DFT results

| Crystal | Space group | Functional | Remark | Bulk modulus K [GPa] |
|---|---|---|---|---|
| monoclinic rubidium ozonide | #4 | MACE-MPA-0 (machine-learned potential) | doubtful: it relaxed to a cell whose proportions differ from the given one's by over 8% | 19 |